clean Rh(111), surface Rh atom (bonded to 9 Rh, and to S of the adsorbate; 0.1 Å above the adsorbate-free surface's top heavy atom; one of 2 alike) beside reacted BuSH (split into C4H9S (on Rh) and H (on Rh)), surface concentration Γ = 1.01 nm⁻²; PBEsol ΔSCF on r²SCAN+rVV10 geometries (remark: its lab check passed, but had no case like this; other products may be lower); binding energy E_b of the rhodium 3d5/2 level with respect to the Fermi energy after calibration to one experimental line 307.01 eV; binding energy offset of the rhodium 3d5/2 photoemission peak from the substrate's own peak -0.21 eV